Within Stillinger-Weber (force field), wurtzite CdS (P63mc) (+3% biaxial strain in the (0001) plane, other dimensions held) is found to have an energy relative to the unstrained structure of 20.37 meV/atom and a mean in-plane normal stress in the tension-positive convention of 4.151 GPa.
Within DFT (PBEsol), Pb₄SnS₄Te (R3m, rhombohedral) (uniaxial strain ε = +4.5% along [010]) is found to have an energy relative to the unstrained structure of 9.665 meV/atom and a uniaxial stress (+ tensile, − compressive) of 2.588 GPa.
MgCdZn₂O₄ (P3m1, trigonal) (uniaxial strain ε = +1% along [112̄0]) was studied in PET-OMAD-S (machine-learned potential), where its energy relative to the unstrained structure equals 0.361 meV/atom and its uniaxial stress (+ tensile, − compressive) equals 0.891 GPa.
Tl2CdGeTe4 (I-42m) (+2% uniaxial strain along [001], other dimensions held) was studied in DFT (PBE), where its energy relative to the unstrained structure equals 1.956 meV/atom and its uniaxial stress (+ tensile, − compressive) equals 0.916 GPa.
Within MACE-MPA-0 (machine-learned potential), LuScSi₂O₇ (C2, monoclinic) ((010)-plane biaxial strain: -1.6%) is found to have an energy relative to the unstrained structure of 5.168 meV/atom and a mean in-plane normal stress in the tension-positive convention of -4.228 GPa.
Within PET-MAD-S 1.6 (machine-learned potential), Ga2CS (P3m1) (+1.2% biaxial strain in the (10-10) plane) is found to have an energy relative to the unstrained structure of 2.929 meV/atom and a mean in-plane normal stress in the tension-positive convention of 2.311 GPa.
MgGeSn₂N₄ (C2, monoclinic) (+1.5% shear, axes [001] and [010]) was studied in r2SCAN+rVV10, where its energy relative to the unstrained structure equals 0.424 meV/atom and its tangential stress equals 0.609 GPa.
Within MACE-MPA-0 (machine-learned potential), ZrMoO₅ (Pm, monoclinic) ((010)-plane biaxial strain: +1%) is found to have an energy relative to the unstrained structure of 2.397 meV/atom and a mean in-plane normal stress in the tension-positive convention of 2.522 GPa.
Within DFT-LDA, SiGe₇ (Amm2, orthorhombic) (+3.6% shear, axes [100] and [010]) is found to have an energy relative to the unstrained structure of 3.781 meV/atom and a tangential stress of 1.563 GPa.
Within SevenNet-0 (machine-learned potential), Pb3ZrTi2O9 (P4mm) (+2.4% biaxial strain in the (100) plane, other dimensions held) is found to have an energy relative to the unstrained structure of 7.326 meV/atom and a mean in-plane normal stress in the tension-positive convention of 3.136 GPa.
Within DFT (PBE), Pb₅SnS₄Se₂ (C2/m, monoclinic) (uniaxial strain ε = +3% along [010]) is found to have an energy relative to the unstrained structure of 4.438 meV/atom and a uniaxial stress (+ tensile, − compressive) of 1.741 GPa.
InP (uniaxial strain ε = -2% along [111]) was studied in GFN1-xTB (tight binding), where its energy relative to the unstrained structure equals 2.836 meV/atom and its uniaxial stress (+ tensile, − compressive) equals -1.707 GPa.
Within PET-OMat-S (machine-learned potential), HfTiSi2O8 (I-4m2) (-1.2% biaxial strain in the (001) plane) is found to have an energy relative to the unstrained structure of 3.326 meV/atom and a mean in-plane normal stress in the tension-positive convention of -4.410 GPa.
MoSiC₂ (P6₃mc, hexagonal) (under biaxial strain of +2% in the (0001) plane, other dimensions fixed) was studied in DFT (PBE), where its energy relative to the unstrained structure equals 14.11 meV/atom and its mean in-plane normal stress in the tension-positive convention equals 9.305 GPa.
Within DFT (PBE), Ge₃Si₃N₈ (R3, rhombohedral) ((0001)-plane biaxial strain: +0.75%) is found to have an energy relative to the unstrained structure of 1.772 meV/atom and a mean in-plane normal stress in the tension-positive convention of 3.678 GPa.
EuFe₂PAs (I4mm, tetragonal) (ε = -2.4% along [100], all other strain components zero) was studied in SevenNet-0 (machine-learned potential), where its energy relative to the unstrained structure equals 4.561 meV/atom and its uniaxial stress (+ tensile, − compressive) equals -3.854 GPa.